First-principles data

optB88-vdW//r2SCAN+rVV10 run on a-SiO₂ slab with 4.1 surface OH per nm², reaction O-H* + AlHMe2 → O-AlHMe* + CH4 (AlHMe2 = hydridodimethylaluminium) at a full inhibitor layer of (dimethylamino)trimethylsilane (bound by SiMe3(NMe2) + H* → SiC3H9* + C2H7N; 2.8 per nm²), simulation cell cross-section 1.45 nm² (remark: not checked against measurements; one patch of a glass that a learned potential made; the slab has a lower form) finished: transition-state energy relative to the separated reactants = 0.02 eV, activation barrier relative to the adsorbed state = 0.81 eV, transition-state destabilization by the inhibitor (positive if raised), inhibited minus uninhibited surface at their respective best sites = 0.94 eV, E(adsorbed products) − E(separated reactants) = -1.99 eV, reaction energy from the separated reactants to the separated products = -2.04 eV
rev-vdW-DF2//r2SCAN+rVV10 run on clean (110) facet of W, reaction Ta(NtBu)(NMe2)3 → Ta(NtBu)(NMe2)2* + NMe2* (Ta(NtBu)(NMe2)3 = (tert-butylimido)tris(dimethylamido)tantalum) at a full inhibitor layer of butanethiol (bound by BuSH → C4H9S* + ½ H2; 6.1 per nm²), simulation cell cross-section 1.48 nm² (remark: not checked against measurements; from a constrained structure, not a true saddle) finished: transition-state energy relative to the separated reactants = 8.66 eV, activation barrier relative to the adsorbed state = 9.18 eV, transition-state destabilization by the inhibitor (positive if raised), inhibited minus uninhibited surface at their respective best sites = 12.38 eV